First-principles data

* Cu$_3$SbSe$_4$ (No. 121): HSE03 electronic DOS in a window of about ±0.4 eV centered on the Fermi energy 0.088 states/eV per atom
* MnNi$_3$S$_4$ (No. 215), substitutional antimony on the manganese site, substituted fraction x = 1/4: HSE06 electronic DOS in a window of about ±0.4 eV centered on the Fermi energy 0.550 states/eV per atom
* YCd7Se8 (P4/mmm), far pair: PBEsol electronic DOS in a window of about ±0.4 eV centered on the Fermi energy 0.122 states/eV per atom
* Ga$_2$Hf$_2$Ti (No. 127), substitutional lead on the gallium site, substituted fraction x = 1/12: MS1 electronic DOS in a window of about ±0.4 eV centered on the Fermi energy 0.668 states/eV per atom, DOS spin polarization near E$_F$ -3.76 %, total spin moment m$_s$ of the cell 12.24 μB, largest local spin magnetic moment μ$_{spin}$ 1.098 μB